DFT-PBEsol run on Hf5Nb (Pmm2) finished: formation energy per atom = 0.06 eV per atom
SevenNet-l3i5 (machine-learned potential) run on tantalum niobium selenide TaNb3Se8 (P2/m, no. 10) finished: formation energy per atom = -0.63 eV per atom
DFT-PBE run on hafnium tin oxide Hf2SnO6 (Immm, no. 71) finished: formation energy per atom = -2.74 eV per atom
PET-MAD-S 1.6 (machine-learned potential) run on InHfN2F (P-6m2, no. 187) finished: formation energy per atom = -1.06 eV per atom